Simulation summary

* Fr2NaMoF6 (Fm-3m): HSE06 calculated bandgap 4.52 eV
* Ba1 Cu1 Rh2 (No. 166): r2SCAN calculated bandgap 0.00 eV
* Ba1 Co1 Cu2 Se4 (No. 40): HSE06 calculated bandgap 0.00 eV
* Li1 Mg1 O4 Rh1 (No. 74): HSE06 calculated bandgap 1.88 eV
* I4 O3 W2 (No. 10): HSE06 calculated bandgap 0.00 eV
* ordered NbSe₁.₅S₀.₅ (No. 156): r2SCAN+rVV10 calculated bandgap 0.00 eV
* Cr3 Ni1 O6 (No. 146): HSE06 calculated bandgap 1.53 eV
* C₁₈H₁₂BrNO₃ (No. 1): HSE06 calculated bandgap 3.24 eV
* Ni1 O9 P2 W1 (No. 62): HSE06 calculated bandgap 3.11 eV
* C1 O5 Pm2 (No. 63): HSE06 (remark: 4f levels left out) calculated bandgap 5.63 eV
* Hf1 S5 Sc2 (No. 63): HSE06 calculated bandgap 2.37 eV
* Ca3 Lu4 O9 (No. 146): HSE06 calculated bandgap 5.38 eV